*CHCHCHCHCC → *CCHCHCHCC + *H over Mo(111) was studied in rev-vdW-DF2, where its C–H distance in the transition state, breaking bond equals 1.45 Å, its ν‡ (magnitude of the imaginary frequency, fixed slab) equals 783 cm-1, its transition-state net Bader charge of the adsorbate equals -2.64 e and its ZPE(TS) − ZPE(reactant state) equals -0.13 eV.
H2 adsorbed on a full inhibitor layer of ethanethiol (bound by EtSH + OH* → C2H5S* + H2O; 4.5 per nm²) on amorphous Al2O3 with 7.2 OH per nm² (1.11 nm² cell) was studied in r2SCAN+rVV10 (remark: one patch of a glass that a learned potential made; the slab has a lower form), where its minimum adsorbate–surface H–H distance equals 2.49 Å and its net molecular charge in the adsorbed state (Bader partitioning) equals 0.00 e.
A substitutional As impurity at the O site (As_O) in magnesia (MgO) (space group No. 225) (charge +1, 2 unpaired electrons) was studied in HSE06 (partly with r2SCAN force constants) + T-matrix (remark: not checked against measurements; the defect's scattering is probably a little low; a weak resonance can come from the cell's size; leaves out scattering by the defect's spin or reorientation), where its ν_res for phonon scattering equals 3.7 THz.
Within r2SCAN, a pair of Cu atoms, each substituting for Al, in aluminum (Al) (space group No. 225) (108-site supercell, 4.01 Å apart, on lattice sites 3.99 Å apart, sharing 4 host neighbours) is found to have a change in total relaxation volume on association of the two defects of 0.6 Å³, a maximum host-atom displacement of 0.05 Å, a Bader charge on Cu of -0.84 e, a nearest Cu–Al separation of 2.77 Å and a displacement of Cu from the ideal lattice site of 0.01 Å.